DFT results

Formula, Space group, Method, Volume-normalized absorption cross section of a small nanosphere in water (400–700 nm) [μm²/μm³], Volume-normalized absorption cross section of a small nanosphere in water (700–1350 nm) [μm²/μm³]
Mg8Sr3Na, No. 160, r2SCAN, 32, 3.4
IrLaSi3, No. 107, r2SCAN, 13, 4.7
RhLaSi3, No. 107, r2SCAN, 13, 4.8
Ga12PtY4, No. 229, r2SCAN, 12, 3.7
RuMn2Ti3, No. 123, r2SCAN, 10, 5.4
AlNiCo2, No. 119, r2SCAN, 19, 7.0
AlPd5Nb, No. 123, r2SCAN, 7.7, 3.0
AlMoTiHf, No. 99, r2SCAN, 9.4, 4.5
TiTa2Ru, I4/mmm, r2SCAN, 11, 4.7
InAu8Ge2, No. 12, r2SCAN, 14, 2.6
HfZrZn3, Cmcm, r2SCAN, 19, 7.2
AlGa2Ag3, No. 59, r2SCAN, 8.2, 2.7
BiNi2Ho5, No. 140, r2SCAN, 19, 6.1
MgAg2In, P63/mmc, r2SCAN, 12, 4.7
ordered Hf0.5Ti0.5B2, No. 71, r2SCAN, 15, 4.5
Ba2Sb2Te, No. 139, r2SCAN+rVV10, 28, 4.1
MgAg4Zn2, I4/mmm, r2SCAN, 10, 2.4
elemental bismuth, No. 12, r2SCAN+rVV10, 11, 2.5
Ba2RhO4, I4/mmm, r2SCAN, 14, 12
Co3YSi7, No. 167, r2SCAN, 7.7, 2.8
Pd6In5Sn, Cmmm, r2SCAN, 26, 4.9
CaY2Zn3, P4/mmm, r2SCAN, 19, 7.4
BiNiY, No. 186, r2SCAN, 12, 2.7
ordered MgTa0.75Nb0.25N2, No. 166, r2SCAN, 20, 7.3